We ran r2SCAN meta-GGA on Ti3CuBi (P4/nmm) and found that its net moment is 0.00 μB/atom.
We ran r2SCAN meta-GGA on the (010) Al₂Ga₄Cu₆Hf surface (Immm) (remark: on the HfGa4 side of (010), with the saddle 0.17 eV below the gas) and found that its barrier to splitting gaseous NH3 in r2SCAN is 0.00 eV.
We ran r2SCAN meta-GGA on Zr₃Sc₂C₅ (R3̄m) and found that its bulk modulus is 197 GPa.
When La₂CsPS₂ (R3̄m) is calculated with r2SCAN+rVV10, the net moment is 0.00 μB/atom.
We ran HSEsol on PrCsS₂ (P6₃/mmc) and found that its volume is 30.7 Å³/atom.
When Be₇Co₄V₃Si (Fm3̄m) is calculated with r2SCAN meta-GGA, the bulk modulus is 193 GPa.
When In₃N₂ (P3m1) is calculated with r2SCAN+rVV10, the density is 6.97 g/cm³, the energy above competing phases is 34 meV/atom, the cohesive energy is 3.59 eV/atom and the states at Fermi level is 0.13 per eV per atom.
We ran r2SCAN meta-GGA on Ti₂Sc₃Ge₃ (Cmcm) and found that its shear modulus is 59 GPa and its Young's modulus is 146 GPa.